Computed values

GaAl₂N₃ (space group P3̄m1, no. 164) ((101̄0) biaxial strain, ε = +3.6%) was studied in DFT (LDA), where its cell volume per atom equals 9.0 A^3/atom.